Computed values

crystal	system	lab value	method	calculated lowest direct band-gap energy E_dir [eV]
chalcopyrite-type zinc germanium phosphide	(110) in-plane biaxial strain of -1%	unstrained ZnGeP2 (chalcopyrite, I-42d): smallest direct gap = 2.34 eV (298 K, at Gamma)	TASK	2.011